Ga2Al3P3As2 in #44, at 2 GPa / PBEsol / static dielectric constant 11.7
SnBiO2Br in #107 / rev-vdW-DF2 / lowest optical phonon at the zone centre (negative if imaginary) 77.59 cm⁻¹ / mean lattice thermal conductivity at 300 K 4.571 W/(m K) / lattice thermal conductivity across the c axis at 300 K 6.325 W/(m K) / lattice thermal conductivity along the c axis at 300 K 1.062 W/(m K) / mean lattice thermal conductivity at 300 K with a single isotope of each element 4.594 W/(m K)